Computed values

| Crystal | Space group | System | Theory | Result |
|---|---|---|---|---|
| Hg4SSeTe2 | #38 | - | r²SCAN | lowest optical phonon at the zone centre (negative if imaginary) 11.13 cm⁻¹ |
| β-PbO2 | P42/mnm | - | vdW-DF3-opt1 | lowest optical phonon at the zone centre (negative if imaginary) -57.80 cm⁻¹ |
| Al4InPAs4 | #44 | - | MACE-MPA-0 (machine-learned potential) | lowest optical phonon at the zone centre (negative if imaginary) 55.61 cm⁻¹ |
| Y3SbS2 | Immm | - | r²SCAN | lowest optical phonon at the zone centre (negative if imaginary) 74.59 cm⁻¹ |
| Zn5S3Te2 | I-4m2 | - | GGA-PBEsol | lowest optical phonon at the zone centre (negative if imaginary) 43.31 cm⁻¹ |
| Mg2CuPd | #123 | - | PET-OMAD-S (machine-learned potential) | lowest optical phonon at the zone centre (negative if imaginary) 47.16 cm⁻¹ |
| NbVFe | Imma | -1.2% biaxial strain in the (010) plane | GGA-PBEsol | lowest optical phonon at the zone centre (negative if imaginary) 118.8 cm⁻¹ |
| RhMn2B2 | #65 | +4.5% shear strain between [010] and [001] | GGA-PBEsol | lowest optical phonon at the zone centre (negative if imaginary) 132.1 cm⁻¹ |
| Sb4Se4TeS | #10 | -1.5% biaxial strain in the (001) plane | MACE-MPA-0+D3(BJ) (machine-learned potential) | lowest optical phonon at the zone centre (negative if imaginary) 42.32 cm⁻¹ |
| TlLi2PBr6 | #148 | - | r²SCAN | lowest optical phonon at the zone centre (negative if imaginary) 28.28 cm⁻¹ |
| MoPd3 | R-3m | +2.25% shear strain between [1-100] and [11-20] | GGA-PBEsol | lowest optical phonon at the zone centre (negative if imaginary) 72.93 cm⁻¹ |
| CdSr2H6 | #225 | - | r²SCAN | lowest optical phonon at the zone centre (negative if imaginary) -309.6 cm⁻¹; mean electronic relative permittivity 5.031; long-wavelength refractive index (mean over directions) 2.243; birefringence (extraordinary less ordinary index) 0.000 |